Calculated properties

Within r2SCAN, a Si dopant on a Ga site in tetragonal ordered YCu$_2$Ga$_{0.5}$Al$_{1.5}$ (P$\bar{4}$m2) (site fraction 1/4) is found to have a unit-cell edge length a of 4.090 angstrom, a unit cell dimension c of 10.11 angstrom, an average nearest-neighbor distance at the 4-coordinate dopant site of 2.400 angstrom and a per-atom volume change ΔV/V$_0$ of -0.577 %.